clean (100)-oriented TiN surface, reaction Ru(PhEt)(Et-chd) → Ru(PhEt)* + Et-chd* (Ru(PhEt)(Et-chd) = (1-ethyl-1,4-cyclohexadiene)(ethylbenzene)ruthenium) at a full inhibitor layer of bis(dimethylamino)dimethylsilane (bound by SiMe2(NMe2)2 → SiC4H12N* + C2H6N*; 1.1 per nm²), 1.78 nm² cell, gas at 10 Pa; transition-state theory on optB88-vdW//r2SCAN+rVV10 (remark: not checked against measurements; a spectator ligand has slipped on or left its metal; a structure isn't fully relaxed; from a constrained structure, not a true saddle; its electronic state is in doubt; with estimated vibrations); Arrhenius activation energy of the reaction from the adsorbed state (250 °C): 2.59 eV; log10 of the rate constant of the reaction from the adsorbed state in s⁻¹ (250 °C): -11.0
bare Cu(110), reaction BuSH → SBu* + H* (by S-H scission; BuSH = butanethiol), 1.08 nm² cell, gas at 10 Pa; transition-state theory on r2SCAN+rVV10 (remark: this method missed its lab check on sticking probabilities); Arrhenius activation energy of the reaction from the adsorbed state (250 °C): 0.19 eV; log10 of the prefactor of the reaction from the adsorbed state in s⁻¹ (250 °C): 13.0; log10 of the rate constant of the reaction from the adsorbed state in s⁻¹ (250 °C): 11.2; log10 of the reverse rate constant in s⁻¹ (250 °C): 2.3; log10 of the reaction probability per collision (250 °C): 0.0
methylated a-SiO₂ representing SiOCH, with surface densities of 2.8 nm⁻² for Si-CH₃ and 1.4 nm⁻² for OH, reaction O-H* + AlHMe2 → O-AlMe2* + H2 (AlHMe2 = hydridodimethylaluminium), 1.45 nm² cell, gas at 10 Pa; transition-state theory on HSE06-D3(BJ)//r2SCAN+rVV10 (remark: r2SCAN+rVV10 missed its lab check on sticking probabilities; one patch of a glass that a learned potential made; the slab may have a lower form); Arrhenius activation energy of the reaction from the adsorbed state (250 °C): 0.31 eV; log10 of the rate constant of the reaction from the adsorbed state in s⁻¹ (250 °C): 9.8; log10 of the reverse rate constant in s⁻¹ (250 °C): -0.3; log10 of the reaction probability per collision (250 °C): 0.0
clean Ru(0001), reaction HfCp(NMe2)3 → C11H22HfN3* + H* (by C-H scission; HfCp(NMe2)3 = (cyclopentadienyl)tris(dimethylamido)hafnium) at a full inhibitor layer of iodoethane (bound by EtI → C2H4* + I* + ½ H2; 2.5 per nm²), 1.57 nm² cell, gas at 10 Pa; transition-state theory on r2SCAN+rVV10 (remark: not checked against measurements; an unconfirmed saddle; with estimated vibrations); Arrhenius activation energy of the reaction from the adsorbed state (250 °C): 0.60 eV; log10 of the prefactor of the reaction from the adsorbed state in s⁻¹ (250 °C): 8.4; log10 of the rate constant of the reaction from the adsorbed state in s⁻¹ (250 °C): 2.6; log10 of the reaction probability per collision (250 °C): -8.6
amorphous Al2O3 with 7.2 OH per nm², reaction O-H* + AlMe2(OiPr) → O-AlMe2* + iPrOH (AlMe2(OiPr) = isopropoxodimethylaluminium) at a full inhibitor layer of acetylacetone (enol) (bound by Hacac + OH* → C5H7O2* + H2O; 3.6 per nm²), less one molecule per cell,, 1.11 nm² cell, gas at 10 Pa; transition-state theory on r2SCAN+rVV10 (remark: not checked against measurements; from a constrained structure, not a true saddle; one patch of a glass that a learned potential made; the slab has a lower form; with estimated vibrations); Arrhenius activation energy of the reaction from the adsorbed state (250 °C): 0.47 eV; log10 of the prefactor of the reaction from the adsorbed state in s⁻¹ (250 °C): 13.9; log10 of the rate constant of the reaction from the adsorbed state in s⁻¹ (250 °C): 9.4; log10 of the reaction probability per collision (250 °C): 0.0
a-TiO₂ with a surface OH coverage of 4.1 per nm², reaction C4H12NOSi* + H2O → C4H13NOSi + OH* at a full inhibitor layer of bis(dimethylamino)dimethylsilane (bound by SiMe2(NMe2)2 + H* → SiC4H12N* + C2H7N; 2.0 per nm²), 1.46 nm² cell, gas at 10 Pa; transition-state theory on HSE06-D3(BJ)//r2SCAN+rVV10 (remark: r2SCAN+rVV10 missed its lab check on layers' densities and losses; a higher saddle may lie on the way; one patch of a glass that a learned potential made); Arrhenius activation energy of the reaction from the adsorbed state (250 °C): 1.14 eV; log10 of the rate constant of the reaction from the adsorbed state in s⁻¹ (250 °C): 1.2; log10 of the reverse rate constant in s⁻¹ (250 °C): 4.0; log10 of the reaction probability per collision (250 °C): -10.2
bare Mo(110), reaction MoCl5 → MoCl4* + Cl* at a full inhibitor layer of CF3COOH (bound by CF3COOH → C2OF3* + O* + ½ H2; 3.9 per nm²), less one molecule per cell,, 1.54 nm² cell, gas at 10 Pa; transition-state theory on optB88-vdW//r2SCAN+rVV10 (remark: not checked against measurements; from a constrained structure, not a true saddle; the inhibitors move aside, over an unknown barrier; with estimated vibrations); Arrhenius activation energy of the reaction from the adsorbed state (400 °C): 0.30 eV; log10 of the rate constant of the reaction from the adsorbed state in s⁻¹ (400 °C): 11.0; log10 of the reverse rate constant in s⁻¹ (400 °C): 11.8; log10 of the forward rate per site in s⁻¹, ignoring the reverse reaction (400 °C): 4.1
bare W(110), reaction HfCp(NMe2)3 → C11H22HfN3* + H* (by C-H scission; HfCp(NMe2)3 = (cyclopentadienyl)tris(dimethylamido)hafnium) at a full inhibitor layer of HCOOH (bound by HCOOH → CHO2* + ½ H2; 7.4 per nm²), 1.48 nm² cell, gas at 10 Pa; transition-state theory on optB88-vdW//r2SCAN+rVV10 (remark: not checked against measurements; the inhibitors move aside, over an unknown barrier; with estimated vibrations); Arrhenius activation energy of the reaction from the adsorbed state (250 °C): 1.23 eV; log10 of the rate constant of the reaction from the adsorbed state in s⁻¹ (250 °C): 1.2; log10 of the reverse rate constant in s⁻¹ (250 °C): 7.7; log10 of the reaction probability per collision (250 °C): -12.5
amorphous Si₃N₄ with 4.3 NH₂ and 4.3 NH per 100 Å² of surface, reaction N-H* + Si2Cl6 → N-Si(SiCl3)Cl2* + HCl, 1.16 nm² cell, gas at 10 Pa; transition-state theory on HSE06-D3(BJ)//r2SCAN+rVV10 (remark: r2SCAN+rVV10 missed its lab check on sticking probabilities; includes a surface proton's move; its edge-sharing tetrahedra may be unusually reactive; one patch of a glass that a learned potential made; the slab has a lower form); Arrhenius activation energy of the reaction from the adsorbed state (250 °C): 0.66 eV; log10 of the rate constant of the reaction from the adsorbed state in s⁻¹ (250 °C): 6.1
bare Si0.5Ge0.5(100), with buckled dimers (p(2×2)), reaction PH3 → PH2* + H*, 1.22 nm² cell, gas at 10 Pa; transition-state theory on r2SCAN+rVV10 (remark: this method missed its lab check on sticking probabilities; a lower path may exist; one random arrangement of the alloy); Arrhenius activation energy of the reaction from the adsorbed state (250 °C): 0.41 eV; log10 of the prefactor of the reaction from the adsorbed state in s⁻¹ (250 °C): 12.5; log10 of the rate constant of the reaction from the adsorbed state in s⁻¹ (250 °C): 8.6; log10 of the reverse rate constant in s⁻¹ (250 °C): 4.3; log10 of the forward rate per site in s⁻¹, ignoring the reverse reaction (250 °C): 4.6
H-capped silicon (100)-(2×1) surface, one H on each atom of the dimers, reaction Si-H* + Ru(chd)(CO)3 → Si-Ru(CO)3(chd·H)* (Ru(chd)(CO)3 = tricarbonyl(1,3-cyclohexadiene)ruthenium), 1.18 nm² cell, gas at 10 Pa; transition-state theory on r2SCAN+rVV10 (remark: this method missed its lab check on sticking probabilities; the saddle may be that of another motion; with estimated vibrations); Arrhenius activation energy of the reaction from the adsorbed state (250 °C): 1.24 eV; log10 of the prefactor of the reaction from the adsorbed state in s⁻¹ (250 °C): 13.5; log10 of the rate constant of the reaction from the adsorbed state in s⁻¹ (250 °C): 1.6; log10 of the reverse rate constant in s⁻¹ (250 °C): 3.1; log10 of the forward rate per site in s⁻¹, ignoring the reverse reaction (250 °C): -8.4
O-bound Ru(CO)₃(TMM·H) complex from the reaction of Ru(TMM)(CO)₃ (TMM = trimethylenemethane) with surface O-H on amorphous Ta₂O₅ having 4.7 OH per nm², reaction Ru(CO)3(tmm·H)* + H2 → RuH(CO)3(tmm·H)* + H* (with that H on an atom that held the fragment, and then RuC7H8O3 leaves to the gas), 1.27 nm² cell, gas at 10 Pa; transition-state theory on r2SCAN+rVV10 (remark: not checked against measurements; one patch of a glass that a learned potential made; the slab has a lower form); Arrhenius activation energy of the reaction from the adsorbed state (250 °C): 1.11 eV; log10 of the prefactor of the reaction from the adsorbed state in s⁻¹ (250 °C): 11.3; log10 of the rate constant of the reaction from the adsorbed state in s⁻¹ (250 °C): 0.6; log10 of the reverse rate constant in s⁻¹ (250 °C): -0.7; Arrhenius activation energy of desorption of the gaseous product (250 °C): 0.99 eV; log10 of the prefactor of desorption of the gaseous product in s⁻¹ (250 °C): 19.2
amorphous HfO2 with 6.7 OH per nm², reaction [C4H10O3Si]H* + HfCp(NMe2)3 → [C4H10O3Si]Hf(C5H5)(NMe2)2* + HNMe2 (HfCp(NMe2)3 = (cyclopentadienyl)tris(dimethylamido)hafnium) at a full inhibitor layer of butyltrihydroxysilane (bound by Si(nBu)(OH)3 + OH* → SiC4H11O3* + H2O; 4.2 per nm²), less one molecule per cell,, 1.19 nm² cell, gas at 10 Pa; transition-state theory on HSE06-D3(BJ)//r2SCAN+rVV10 (remark: not checked against measurements; an unconfirmed saddle; one patch of a glass that a learned potential made; the reference layer relaxed to a lower form; with estimated vibrations); Arrhenius activation energy of the reaction from the adsorbed state (250 °C): 0.15 eV; log10 of the rate constant of the reaction from the adsorbed state in s⁻¹ (250 °C): 9.5; log10 of the reverse rate constant in s⁻¹ (250 °C): 8.7; log10 of the reaction probability per collision (250 °C): -1.9
hydroxylated m-ZrO₂(-111) with 4.5 bridging OH/nm², reaction O-H* + Hf(NMe2)4 → O-Hf(NMe2)3* + HNMe2 (Hf(NMe2)4 = tetrakis(dimethylamido)hafnium) at a full inhibitor layer of trimethoxy(propyl)silane (bound by Si(nPr)(OMe)3 + H* → SiC5H13O2* + CH4O; 2.3 per nm²), less one molecule per cell,, 1.33 nm² cell, gas at 10 Pa; transition-state theory on HSE06-D3(BJ)//r2SCAN+rVV10 (remark: not checked against measurements; with estimated vibrations); Arrhenius activation energy of the reaction from the adsorbed state (250 °C): 0.24 eV; log10 of the rate constant of the reaction from the adsorbed state in s⁻¹ (250 °C): 10.8; log10 of the reverse rate constant in s⁻¹ (250 °C): 6.2; log10 of the reaction probability per collision (250 °C): 0.0
(0001) surface of wurtzite CoO bearing 5.7 bridging OH groups per square nanometre, representing cobalt native oxide, reaction O-H* + hexyne → O-(hexyne·H)* (hexyne = 3-hexyne), 1.40 nm² cell, gas at 10 Pa; transition-state theory on rev-vdW-DF2//r2SCAN+rVV10 (remark: this method missed its lab check on sticking probabilities; a lower path may exist; this method nearly closes the oxide's gap); Arrhenius activation energy of the reaction from the adsorbed state (250 °C): 0.23 eV; log10 of the rate constant of the reaction from the adsorbed state in s⁻¹ (250 °C): 8.8; log10 of the reverse rate constant in s⁻¹ (250 °C): -1.8; log10 of the reaction probability per collision (250 °C): -3.7
bare cubic TaN(100), distorted, reaction MoF6 → MoF5* + F*, 1.54 nm² cell, gas at 10 Pa; transition-state theory on rev-vdW-DF2//r2SCAN+rVV10 (remark: this method missed its lab check on sticking probabilities; a lower path may exist; a structure isn't fully relaxed; its electronic state is in doubt; the ideal slab's distortion is peculiar to this cell); Arrhenius activation energy of the reaction from the adsorbed state (250 °C): 0.16 eV; log10 of the rate constant of the reaction from the adsorbed state in s⁻¹ (250 °C): 11.4; log10 of the reverse rate constant in s⁻¹ (250 °C): -11.3; log10 of the reaction probability per collision (250 °C): 0.0
H-capped germanium (100)-(2×1) surface, one H on each atom of the dimers, reaction Ge-H* + SiH3Cl → Ge-Cl* + SiH4, 1.28 nm² cell, gas at 10 Pa; transition-state theory on ωB97M-V//r2SCAN+rVV10 (remark: r2SCAN+rVV10 missed its lab check on sticking probabilities; a lower path may exist); Arrhenius activation energy of the reaction from the adsorbed state (250 °C): 1.68 eV; log10 of the rate constant of the reaction from the adsorbed state in s⁻¹ (250 °C): -3.5; log10 of the reverse rate constant in s⁻¹ (250 °C): -2.1; log10 of the reaction probability per collision (250 °C): -16.4